Calculated properties

* beta-silicon nitride (P6_3/m, No. 176), Si-site C neighboring an interstitial H atom (C_Si–H_i), spin state with total moment 1 μB for defect charge -2 and 0 μB for defect charge -3, metastable form of the defect at charge -3: HISS (remark: it has rearranged away from the named sites; one charge is never the lowest (negative U); this method missed its lab check) (2-/3-) CTL above the VBM 4.98 eV, (2-/3-) CTL below the CBM 1.65 eV
* GeAsSe (Pnna, No. 52), interstitial Si atom (Si_i): G0W0@r2SCAN + r2SCAN+rVV10 relaxation energies (remark: a lower state may be missing; the guest may have taken a host atom's site; not converged with the cell's size; not checked against measurements) (+/0) CTL above the VBM 1.08 eV
* zircon-type hafnium silicate, interstitial H atom (H_i), overall spin moment 1 μB when the defect charge is 0, 0 μB when it is -1: DFT-r2SCAN (remark: one charge is never the lowest (negative U); this method missed its lab check) (0/-) CTL above the VBM 2.61 eV, (0/-) CTL below the CBM 3.38 eV
* rutile tin dioxide, interstitial Ru atom (Ru_i): DD-RSH-CAM (remark: a lower state may be missing; less sure for a partly filled d or f shell; an unsure finite-size correction; the carriers may be the host's own; a charge may not be stable; the host's gap may be too wide; this method missed its lab check) (6+/4+) CTL above the VBM 0.52 eV, (6+/4+) CTL below the CBM 3.62 eV
* cubic strontium titanate, interstitial Co atom (Co_i): DFT-HSE06 (remark: a lower state may be missing; less sure for a partly filled d or f shell; an unsure finite-size correction; the carriers may be the host's own; a charge may not be stable; the host's gap is unsure; this method missed its lab check) (5+/3+) CTL above the VBM 0.53 eV, (5+/3+) CTL below the CBM 2.80 eV
* zircon-type ZrSiO4, Zr-site Gd (GdZr): r2SCAN with HSE06 band edges + a polaron self-interaction correction (remark: the host's gap may be too narrow; this method missed its lab check; 4f levels left out) (0/-) CTL above the VBM 0.80 eV, (0/-) CTL below the CBM 5.65 eV
* zirconia (Pca2_1, No. 29), Zr-site Cu (CuZr): DFT-HSE06 (remark: less sure for a partly filled d or f shell; the carriers may be the host's own; a charge may not be stable; the host's gap may be too narrow; this method missed its lab check) (4+/3+) CTL above the VBM 0.61 eV, (4+/3+) CTL below the CBM 4.92 eV
* beta-silicon carbide, C-on-Si antisite neighboring an interstitial H atom (C_Si–H_i), most stable configuration of each charge state: DFT-r2SCAN (remark: not checked against measurements) (+/0) CTL above the VBM 1.07 eV, pressure coefficient of ε(+1/0) − E_V 3 meV/GPa, ∂(E_CBM − ε(+1/0))/∂P -6 meV/GPa
* B1 magnesium oxide, O-site P (PO), overall spin moment 2 μB when the defect charge is +1, 1 μB when it is 0: DD-r2SCAN (+/0) CTL above the VBM 3.18 eV, (+/0) CTL below the CBM 5.45 eV
* monoclinic gallium oxide, Ga-site Hg (HgGa), at the Ga site with 6 O neighbors (average distance 2.00 Å), spin moment 2 μB in the +1 charge state and 1 μB in the 0 charge state: HISS (remark: this method missed its lab check) (+/0) CTL above the VBM 1.54 eV, (+/0) CTL below the CBM 3.86 eV
* a-InGaZnO4:O_i, at a site where it rests at charge 0 as a peroxide ion, with O bonded to Ga at 1.98 Å, Zn at 2.23 Å, In at 2.25 Å, and O bonded to Ga at 1.97 Å, Zn at 2.43 Å: DFT-r2SCAN (remark: a learned potential made the glass; not checked against measurements, and a related check on crystals missed; one site in one model) (0/2-) CTL above the VBM 0.20 eV
* interstitial Zr inside the layer in free-standing monolayer 1T-ZrS2: r2SCAN+rVV10 with spin–orbit coupling (remark: a carrier spreads over the cell; the same atoms are lower as another defect; such values missed their lab check) (+/0) CTL above the VBM 1.31 eV, (+/0) CTL below the CBM 0.18 eV, charge-state transition energy E(+1/0) on the absolute vacuum scale -5.45 eV